Simulation summary

Compound; Symmetry; Method; Diffusion Monte Carlo correction to the cohesive energy [eV atom⁻¹]
Ba3Si6O12N2; P-3; diffusion Monte Carlo on cohesion (with LDA's fixed nodes, against r2SCAN); -0.02
Ca5Si2N6; C2/c; diffusion Monte Carlo on cohesion (with LDA's fixed nodes, against r2SCAN); -0.12
akimotoite (MgSiO3); R-3; diffusion Monte Carlo on cohesion (with LDA's fixed nodes, against r2SCAN); -0.01
Na2Se; P6_3/mmc; diffusion Monte Carlo on cohesion (with LDA's fixed nodes, against r2SCAN); 0.05
chalcopyrite MgSiAs2; -; diffusion Monte Carlo on cohesion (with LDA's fixed nodes, against r2SCAN); -0.02
K2S3O6; Pnma; diffusion Monte Carlo on cohesion (with LDA's fixed nodes, against r2SCAN); -0.12
MgB2O4; Pbcn; diffusion Monte Carlo on cohesion (with LDA's fixed nodes, against r2SCAN+rVV10); -0.16
Ba3S4I2; C2/m; diffusion Monte Carlo on cohesion (with LDA's fixed nodes, against r2SCAN+rVV10); -0.14
Al4BaO7; C2/c; diffusion Monte Carlo on cohesion (with LDA's fixed nodes, against r2SCAN); 0.03
3C-SiC; F-43m; diffusion Monte Carlo on cohesion (with LDA's fixed nodes, against r2SCAN); 0.04
Sr2Se3; P-1; diffusion Monte Carlo on cohesion (with LDA's fixed nodes, against r2SCAN+rVV10); -0.17
Ba2SrB2O6; C2/m; diffusion Monte Carlo on cohesion (with LDA's fixed nodes, against r2SCAN); -0.10
BaAl2O7B2; R32; diffusion Monte Carlo on cohesion (with LDA's fixed nodes, against r2SCAN); -0.05
Y2Se3; Fddd; diffusion Monte Carlo on cohesion (with LDA's fixed nodes, against r2SCAN+rVV10); -0.02
rock-salt MgSe; Fm-3m; diffusion Monte Carlo on cohesion (with LDA's fixed nodes, against r2SCAN); -0.05
NaTeF5; Pnma; diffusion Monte Carlo on cohesion (with LDA's fixed nodes, against r2SCAN+rVV10); -0.20
Ca6Si6O19H2 xonotlite; P-1; diffusion Monte Carlo on cohesion (with LDA's fixed nodes, against r2SCAN); -0.05
dolomite CaMg(CO3)2; R-3; diffusion Monte Carlo on cohesion (with LDA's fixed nodes, against r2SCAN); -0.07
Al2CaS4; Fddd; diffusion Monte Carlo on cohesion (with LDA's fixed nodes, against r2SCAN); -0.05
chalcopyrite-type LiPN2; -; diffusion Monte Carlo on cohesion (with LDA's fixed nodes, against r2SCAN); 0.00
AlCsO2; Fd-3m; diffusion Monte Carlo on cohesion (with LDA's fixed nodes, against r2SCAN); 0.02
BeNa2Cl4; Pnma; diffusion Monte Carlo on cohesion (with LDA's fixed nodes, against r2SCAN); 0.01
Mg2BaP2; P-3m1; diffusion Monte Carlo on cohesion (with LDA's fixed nodes, against r2SCAN); -0.13
NaAsTe2; C2/c; diffusion Monte Carlo on cohesion (with LDA's fixed nodes, against r2SCAN+rVV10); -0.13
Sr3As14; P2_1/c; diffusion Monte Carlo on cohesion (with LDA's fixed nodes, against r2SCAN); -0.08
Mg2P2Se6; R-3; diffusion Monte Carlo on cohesion (with LDA's fixed nodes, against r2SCAN+rVV10); -0.16
Rb2TeBr6; I4/m; diffusion Monte Carlo on cohesion (with LDA's fixed nodes, against r2SCAN); -0.02
Mg2Si5N8; Pmn2_1; diffusion Monte Carlo on cohesion (with LDA's fixed nodes, against r2SCAN); 0.03
Ca5O6H2; P-3m1; diffusion Monte Carlo on cohesion (with LDA's fixed nodes, against r2SCAN+rVV10); -0.20
KLi2YI6; R3; diffusion Monte Carlo on cohesion (with LDA's fixed nodes, against r2SCAN+rVV10); -0.03
orthorhombic MgLiN; -; diffusion Monte Carlo on cohesion (with LDA's fixed nodes, against r2SCAN+rVV10); -0.14
Sr3Sb2O6; P-1; diffusion Monte Carlo on cohesion (with LDA's fixed nodes, against r2SCAN); -0.03